{"formula": "diamond (C)", "case": "Sn-vacancy complex, charge +1, spin 1/2, about C2h symmetry, nucleus: C with 4 C at 1.54 to 1.55 Å, 2.41 Å from the atom with the most spin, mean of 2 alike", "xc": "HSE06", "isotropic ¹³C hyperfine coupling constant [MHz]": 12.3, "¹³C anisotropic hyperfine parameter b (A∥ = a + 2b) [MHz]": 2.55, "atomic spin population (Voronoi partitioning) [electrons]": 0.018, "local s-channel spin population (PAW-sphere projection) [electrons]": 0.002, "l = 1 component of the spin population in the atom's PAW sphere [electrons]": 0.012}
{"formula": "4H-SiC", "case": "complex of a B atom occupying a C lattice site and a Be atom occupying a Si lattice site, 4H polytype, charge -2, spin 1/2, on the hexagonal site of Si and the quasi-cubic site of C, about Cs symmetry, nucleus: C with 3 Si at 1.84 to 1.85 Å and 1 Be at 1.85 Å, 3.11 Å from the atom with the most spin, mean of 2 alike", "xc": "PBEsol on HSE06 geometries", "isotropic ¹³C hyperfine coupling constant [MHz]": 10.6, "¹³C anisotropic hyperfine parameter b (A∥ = a + 2b) [MHz]": 4.38, "atomic spin population (Voronoi partitioning) [electrons]": 0.041}